Cu2HgGeS4 (Ama2) / HSE06 (remark: doubtful: it includes the strain energy of another functional's geometry) / formation energy -0.25 eV per atom
Hg2 Li2 P2 Sr1 (R-3m) / LDA / formation energy -0.47 eV per atom
Bi2SSe2 (C2/m) / AM05 / formation energy -0.36 eV per atom
ScTiNi2 (P4/mmm) / PBEsol / formation energy -0.44 eV per atom
C1 N2 Zr3 (P6₃/mmc) / LDA (remark: doubtful: it includes the strain energy of another functional's geometry) / formation energy -1.71 eV per atom
Al1 Mg2 Na1 Se4 (I-42m) / PBEsol / formation energy -1.09 eV per atom
Cr1 Nb2 Ta1 W4 (R-3m) / PBEsol / formation energy 0.00 eV per atom
Sc6P2SbAs3 (Cm) / r2SCAN+D3(BJ)-ATM (remark: doubtful: it includes the strain energy of another functional's geometry) / formation energy -1.57 eV per atom